Computed values

We ran harmonic transition-state theory on optB88-vdW//rev-vdW-DF2 on the reaction Zn(C2H5)2* → Zn(C2H5)* + C2H5* on Ir(111) precovered with 2.5 Me-amd per nm² (1.61 nm² cell, Me-amd: N,N'-dimethylacetamidinate) (remark: the same calculation in rev-vdW-DF2 missed its lab check on clean surfaces' barriers; the saddle is mainly another motion than the bond's breaking; may be too fast, as any rise to the separated fragments isn't counted) and found that its log10 of the reaction probability per collision from the gas (300 °C, if the layer doesn't block it) is 0.0. We ran r2SCAN ΔSCF on r2SCAN+rVV10 geometries on a surface Cu atom (bonded to 8 Cu, and to C and In of the adsorbate; 0.2 Å above the adsorbate-free surface's top heavy atom; one of 2 alike) beside reacted InMe3 (split into CH3In (on Cu) and 2 × CH3 (on Cu)) on bare Cu(100) (coverage 0.99 per nm²) (remark: its lab check passed, but had no case like this; other products may be lower) and found that its core-level Cu 2p3/2 binding energy (from the Fermi level, calibrated to one measured line) is 932.77 eV, its core-level Cu 2p3/2 binding-energy shift (relative to the substrate's own line) is -0.03 eV, its initial-state part of the Cu 2p3/2 shift (relative to the substrate's own line) is -0.01 eV and its final-state (screening) part of the Cu 2p3/2 shift (relative to the substrate's own line) is -0.02 eV. When a Ga atom occupying a Hf lattice site complexed with the H interstitial (Ga_Hf–Hᵢ) in HfZrO₄ (HZO) (space group Pc) (ordered phase of the alloy, minimum-energy defect configuration at each q) is calculated with DD-r2SCAN (remark: not checked against measurements), the lowest principal value of the elastic dipole (positive if it expands the crystal) (charge 0) is -5.8 eV, the middle principal value of the elastic dipole (positive if it expands the crystal) (charge 0) is -0.5 eV and the highest principal value of the elastic dipole (positive if it expands the crystal) (charge 0) is 8.8 eV. We ran ωB97M-V/SMD//B3LYP-D4 with 12 explicit outer waters on the uncharged aqueous species [Sn(C₂H₄NO₂)₂(OH)₂] (octahedral, singlet, ligand bound by 2 amine N and 2 carboxyl O; ligand, in any protonation state: glycinate) and found that its total intrinsic atomic orbital charge on the outer waters is -0.11 e. We ran binary-encounter-Bethe (BEB) theory on G0W0 levels//ωB97X-D3(BJ) on gaseous InH2(NMe2) (name: (dimethylamido)dihydridoindium) (remark: this method missed its lab check) and found that its peak total electron-impact ionization cross section is 14.1 Å². We ran DD-r2SCAN on a Si atom occupying an Al lattice site complexed with a Ti atom occupying an Al lattice site (Si_Al–Ti_Al) in w-aluminum nitride (ground-state configuration in each charge state) (remark: not checked against measurements) and found that its relaxation volume (charge +1, Fermi level at the valence band top) is 1.4 Å³, its relaxation volume (charge +1, Fermi level at the conduction band bottom) is 8.4 Å³, its slope of the formation energy with tensile biaxial strain in the (001) plane (charge +1, Fermi level at the valence band top) is 18 meV/%, its slope of the formation energy with tensile strain under uniaxial stress along [100] (charge +1, Fermi level at the valence band top, minimum over orientations) is -12 meV/% and its slope of the formation energy with tensile strain under uniaxial stress along [100] (charge +1, Fermi level at the valence band top, maximum over orientations) is 23 meV/%. We ran r2SCAN+rVV10 with HSE06 band edges on the P interstitial (Pᵢ) in sphalerite-type cadmium telluride (remark: a lower state may be missing) and found that its zero phonon line (hole capture at charge 0) is 0.85 eV. We ran r2SCAN ΔSCF on r2SCAN+rVV10 geometries on a C atom (bonded to H and 2 C; one of 3 alike) of intact adsorbed pyridine on p(2×2) asymmetric-dimer phase of clean Si₀.₅Ge₀.₅(100) (θ = 0.82 nm⁻²) (remark: not checked against measurements; one random arrangement of the alloy; less sure, as electrons probably drifted into a level that the hole pulls down) and found that its core-level C 1s binding-energy shift (relative to C bonded to H and 2 C in gaseous pyridine, a mean over 3 such atoms) is -0.37 eV and its final-state (screening) part of the C 1s shift (relative to C bonded to H and 2 C in gaseous pyridine, a mean over 3 such atoms) is -2.16 eV. We ran PBEsol ΔSCF on r2SCAN+rVV10 geometries on a C atom (bonded to H and C, and to O of the surface) of intact adsorbed C2H2 on hydroxylated (1̄11) face of monoclinic-phase HfO₂ bearing 2.3 terminal and 2.3 bridging OH groups per square nanometer (θ = 0.76 nm⁻²) (remark: its lab check passed, but had no case like this; a bond of the surface opens) and found that its core-level C 1s binding energy (from the vacuum level of the adsorbate-free surface, calibrated to one measured line) is 290.51 eV. When an As DB (AsGaIn back-bonded) near Al₂O₃/In₀.₅Ga₀.₅As(001) with As termination (1.4 Å into the In0.5Ga0.5As from interface 2, the lower As-terminated (001) face of In0.5Ga0.5As against Al2O3, total charge 0, reaction: among the atoms of As-Cl + H2O, a step that breaks As-Cl, Al-O, Al-O and O-H and forms As-O, O-H, O-Al, Al-Cl and Al-O) is calculated with r2SCAN+rVV10 (remark: one path at one site in one model; a more direct path may be much lower; an end point may not be fully relaxed; the climb out of an intermediate well exceeds this barrier; more than one step, with one saddle converged; not checked against measurements), the reverse barrier is 0.44 eV. When the gas-phase abstraction SiH(N(CH3)2)3 + H → SiH(N(CH2)(CH3))(N(CH3)2)2 + H2 is calculated with ωB97X-D3(BJ), the C-H distance (reacting bond in the first reactant) is 1.10 Å, the C-H Mayer bond order (reacting bond in the first reactant) is 0.95 and the Hirshfeld charge on the C at the reaction site in the first reactant is -0.06 e. We ran harmonic transition-state theory on optB88-vdW//rev-vdW-DF2 on the reaction MoO2(acac)2* → MoO2(CH3C(O)CHC(CH2)O)(acac)* + H* on Mo(321) precovered with 7.8 O per nm² (1.67 nm² cell, acac: acetylacetonate) (remark: the same calculation in rev-vdW-DF2 missed its lab check on clean surfaces' barriers; may be too fast, as any rise to the separated fragments isn't counted) and found that its log10 of the forward rate constant in s⁻¹ (200 °C) is 4.6, its log10 of the forward rate constant in s⁻¹ (300 °C) is 5.6, its log10 of the forward rate constant in s⁻¹ (400 °C) is 6.4 and its log10 of the reaction probability per collision from the gas (300 °C, if the layer doesn't block it) is 0.0. We ran r2SCAN+rVV10//rev-vdW-DF2 on the reaction CH2CHCH(CH2)O* + O* → CH2CCH(CH2)O* + OH* on Rh(100) (remark: not checked against measurements) and found that its reaction energy (each species adsorbed separately) is 0.11 eV. We ran transition-state theory on HSE06-D3(BJ)//r2SCAN+rVV10 with a CCSD(T) cluster correction on the reaction Si(SiH3)4(g) + H* → Si(SiH3)3* + SiH4(g) (exchange with a surface group; the two bonds swap partners) at a surface Si atom on hydrogen-passivated silicon (111) surface (1.15 nm² surface cell) (remark: not checked against measurements) and found that its log10 of the rate constant of crossing the barrier in s⁻¹ (from the adsorbed state, 400 °C) is -7.4, its log10 of the rate constant of crossing the barrier in s⁻¹ (from the adsorbed state, 600 °C) is -2.8, its log10 of the rate constant of crossing the barrier in s⁻¹ (from the adsorbed state, 800 °C) is 0.1 and its log10 of the rate constant of crossing the barrier in s⁻¹ (from the adsorbed state, 1000 °C) is 2.1. We ran PBEsol ΔSCF on HSE06 geometries on an Al atom (bonded to 5 O at 1.73 to 2.01 Å; 3.6 Å from the defect's centre; 2.1 Å into the amorphous Al2O3 from the interface) at an O vacancy with added S (charge +6; 1.1 Å into the amorphous In3GaZn2O8 from the interface) in a stack of amorphous Al₂O₃ on an amorphous In₃GaZn₂O₈ substrate (remark: atoms' shifts narrowly missed their lab check; one small model of the interface; includes a wider rearrangement of the stack; an unsure alignment; atoms move off their sites; the passivant doesn't stay bonded at the defect; the frozen core made Al's shifts 12% off in test molecules) and found that its core-level Al 2p binding-energy shift (relative to the same atom without the defect) is 1.62 eV, its initial-state part of the Al 2p shift (relative to the same atom without the defect) is 1.61 eV and its final-state (screening) part of the Al 2p shift (relative to the same atom without the defect) is 0.01 eV. We ran r2SCAN with semicore states on an O atom (bonded to 4 In at 2.07 to 2.31 Å) in amorphous oxide of In and Ga in the atomic ratio 2:1 (quenched, defect-free, sample ID 5) (remark: such values missed their lab check; a learned potential made the glass) and found that its quadrupole coupling C_Q of ¹⁷O is 2.49 MHz.